ZnMgO2 [R3m], at 4 GPa
functional: PBEsol
lowest Γ-point phonon frequency excluding acoustic modes (imaginary reported as negative): 110.7 cm⁻¹
average high-frequency dielectric constant: 3.821

SnCO4 [C2/m]
functional: PBEsol
lowest Γ-point phonon frequency excluding acoustic modes (imaginary reported as negative): -296.6 cm⁻¹

PtGe4 [Ccce]
functional: PET-MAD-S 1.6 (machine-learned potential)
lowest Γ-point phonon frequency excluding acoustic modes (imaginary reported as negative): 79.31 cm⁻¹

Ti2ScKO6 [Fm-3m]
functional: MACE-MPA-0 (machine-learned potential)
lowest Γ-point phonon frequency excluding acoustic modes (imaginary reported as negative): -320.2 cm⁻¹

cubic lead hafnate [Pm-3m]
functional: RPBE
lowest Γ-point phonon frequency excluding acoustic modes (imaginary reported as negative): -106.8 cm⁻¹

WMoO6 [P4mm], (001) plane strained biaxially by -2.4%
functional: SevenNet-0 (machine-learned potential)
lowest Γ-point phonon frequency excluding acoustic modes (imaginary reported as negative): -131.3 cm⁻¹

AlGaP2 [P3m1], using the GaAlAs2 cell parameters
functional: PET-OMAD-S (machine-learned potential)
lowest Γ-point phonon frequency excluding acoustic modes (imaginary reported as negative): 96.00 cm⁻¹

Mg3PSb [P3m1], at 2 GPa
functional: PBEsol
lowest Γ-point phonon frequency excluding acoustic modes (imaginary reported as negative): 116.4 cm⁻¹

MnFeCo2 [P2/m]
functional: PBEsol
lowest Γ-point phonon frequency excluding acoustic modes (imaginary reported as negative): 162.2 cm⁻¹

Bi2SeTe2, sheet
functional: r2SCAN
lowest Γ-point phonon frequency excluding acoustic modes (imaginary reported as negative): 36.99 cm⁻¹

thorium hexaboride [Pm-3m], (001) plane strained biaxially by +0.8%
functional: PBEsol
lowest Γ-point phonon frequency excluding acoustic modes (imaginary reported as negative): 173.0 cm⁻¹

tetragonal strontium magnesium tungstate, (001) plane strained biaxially by -1%
functional: r2SCAN
lowest Γ-point phonon frequency excluding acoustic modes (imaginary reported as negative): 65.24 cm⁻¹
average high-frequency dielectric constant: 4.062
direction-averaged n(0): 2.015
extraordinary minus ordinary refractive index: 0.014

nickel diarsenide [C2/c]
functional: PET-OMAD-S (machine-learned potential)
lowest Γ-point phonon frequency excluding acoustic modes (imaginary reported as negative): 21.87 cm⁻¹

MoTiN [R3m]
functional: SevenNet-0 (machine-learned potential)
lowest Γ-point phonon frequency excluding acoustic modes (imaginary reported as negative): 197.1 cm⁻¹

CdCu3S3Se [Amm2]
functional: PET-MAD-S 1.6 (machine-learned potential)
lowest Γ-point phonon frequency excluding acoustic modes (imaginary reported as negative): 43.17 cm⁻¹

SrCeO3 [P3m1], -2% biaxial strain in the (0001) plane
functional: PBE
lowest Γ-point phonon frequency excluding acoustic modes (imaginary reported as negative): 107.7 cm⁻¹
average high-frequency dielectric constant: 5.633
direction-averaged n(0): 2.373

Cd2MgPAs [P3m1]
functional: PBE+D3(BJ)
lowest Γ-point phonon frequency excluding acoustic modes (imaginary reported as negative): 82.40 cm⁻¹

AlIn3P4 [P-43m], +1% uniaxial strain along [110]
functional: PBEsol
lowest Γ-point phonon frequency excluding acoustic modes (imaginary reported as negative): 64.53 cm⁻¹

Ni6PtFe [Cmcm]
functional: PET-OMat-S (machine-learned potential)
lowest Γ-point phonon frequency excluding acoustic modes (imaginary reported as negative): 96.39 cm⁻¹

thallium(I) iodide, two-dimensional crystal
functional: rev-vdW-DF2
lowest Γ-point phonon frequency excluding acoustic modes (imaginary reported as negative): 19.25 cm⁻¹

Ta3HfC4 [Pm-3m], at 7.5 GPa
functional: PBE
lowest Γ-point phonon frequency excluding acoustic modes (imaginary reported as negative): 152.9 cm⁻¹

Pb3HfSn2S9 [Cmmm]
functional: PET-MAD-S 1.6 (machine-learned potential)
lowest Γ-point phonon frequency excluding acoustic modes (imaginary reported as negative): -134.6 cm⁻¹

AlBN2 [Pmmn], at 4 GPa
functional: rev-vdW-DF2
lowest Γ-point phonon frequency excluding acoustic modes (imaginary reported as negative): -373.5 cm⁻¹

CuPt2LiO6 [R32]
functional: MACE-MPA-0 (machine-learned potential)
lowest Γ-point phonon frequency excluding acoustic modes (imaginary reported as negative): -212.6 cm⁻¹

YAgCs2Cl6 [Fm-3m], (001) plane strained biaxially by -2%
functional: PBEsol
lowest Γ-point phonon frequency excluding acoustic modes (imaginary reported as negative): -33.96 cm⁻¹
average high-frequency dielectric constant: 3.361
direction-averaged n(0): 1.833
extraordinary minus ordinary refractive index: -0.023

B2 MnNi, (001) plane strained biaxially by -2%
functional: MEAM (force field)
lowest Γ-point phonon frequency excluding acoustic modes (imaginary reported as negative): 255.2 cm⁻¹

Sr2ZrTiO6 [P4mm]
functional: LDA
lowest Γ-point phonon frequency excluding acoustic modes (imaginary reported as negative): -55.91 cm⁻¹
average high-frequency dielectric constant: 5.176
direction-averaged n(0): 2.275
extraordinary minus ordinary refractive index: -0.064

SnSi5 [Amm2]
functional: GFN1-xTB (tight binding)
lowest Γ-point phonon frequency excluding acoustic modes (imaginary reported as negative): 48.64 cm⁻¹

PbHgS2 [P3m1]
functional: PBE
lowest Γ-point phonon frequency excluding acoustic modes (imaginary reported as negative): 14.28 cm⁻¹

zincblende SiGe, (001) plane strained biaxially by -0.75%
functional: PBEsol
lowest Γ-point phonon frequency excluding acoustic modes (imaginary reported as negative): 409.5 cm⁻¹

Cr3Si-type Nb3Sb, (001) plane strained biaxially by -1.2%
functional: CHGNet 0.3.0 (machine-learned potential)
lowest Γ-point phonon frequency excluding acoustic modes (imaginary reported as negative): 73.44 cm⁻¹

InGaPAs [Pmm2]
functional: SevenNet-l3i5+D3(BJ) (machine-learned potential)
lowest Γ-point phonon frequency excluding acoustic modes (imaginary reported as negative): 77.29 cm⁻¹